Crystal, System, Functional, Remark, Result
"freestanding HfO₂ membrane with (111) faces and 5 cation layers, derived from the polar oIII polymorph (Pca2_1)", "polar axis along c, under +3% biaxial strain, 1 OH⁻ adsorbed on the positive surface and 1 H⁺ on the negative surface per 48 Å² cell", PBEsol on r2SCAN+rVV10 geometries, not checked against measurements, "surface energy (mean of both faces, relative to the equally strained crystal and free H2O at 0 K) 1.12 J/m²; energy relative to the bulk monoclinic (P21/c) phase without strain and free H2O at 0 K 457.1 meV per cation; energy of the equally strained crystal that it was cut from relative to the bulk monoclinic (P21/c) phase without strain 123.0 meV per cation; energy change from the bare film (per pair of charges put on the faces, taking up H2O, negative if favorable) -1.910 eV"
freestanding (110)-oriented monoclinic Hf₀.₅Zr₀.₅O₂ (P21/c) thin film with a thickness of 3 cation layers, "alternating Hf and Zr planes, bare surfaces", LDA on r2SCAN+rVV10 geometries, not checked against measurements; it may have no barrier to the lower form; only metastable, surface energy (mean of both faces) 2.03 J/m²; energy relative to the bulk monoclinic (P21/c) phase 1614.5 meV per cation; magnitude of the difference between its faces' vacuum levels 0.03 eV